Simulation summary

compound, space group, system, functional, remark, surface energy [J/m²]
GaAl4N2As3(11-20), No. 160, film 5.5 angstroms in thickness, r²SCAN, "doubtful: the cells may differ in a second way, such as a distortion that only some of them made, so their differences needn't come from the stated change", 0.55
SrLa2Cu6(10-10), No. 191, film 19.1 angstroms in thickness, BEEF-vdW, doubtful: it includes the strain energy of another functional's geometry, 1.05
CuAl4(10-11), No. 166, film 7.3 angstroms in thickness, r²SCAN, -, 1.00
Hf2S, P-3m1, "(11-20) surface, 5.1 Å film", HISS+SOC, doubtful: it includes the strain energy of another functional's geometry, 1.97
PtNi2Cu3, P-6m2, "(11-20) surface, 5.2 Å film", SevenNet-0 (machine-learned potential), -, 1.62
SrCuInSe3(010), No. 11, film 10.1 angstroms in thickness, rMS-RPBEl, doubtful: it includes the strain energy of another functional's geometry, 0.30
Mg3PtPd2(101), No. 123, film 11.5 angstroms in thickness, vdW-DF-cx, doubtful: it includes the strain energy of another functional's geometry, 1.81
Sr5N2S2(010), No. 12, film 4.9 angstroms in thickness, PBEsol, -, 0.58
SrAl2TiO6(100), No. 15, film 7.8 angstroms in thickness, HSE06, doubtful: it includes the strain energy of another functional's geometry, 0.48
AcScTeO6, P312, "(11-20) surface, 10.7 Å film", r²SCAN, -, 1.30
NiIn2, Fddd, "(010) surface, 11.7 Å film", r2SCAN+rVV10, -, 1.03
SrIn2I4, C2/m, "(100) surface, 12.2 Å film", mBEEF, doubtful: it includes the strain energy of another functional's geometry, 0.04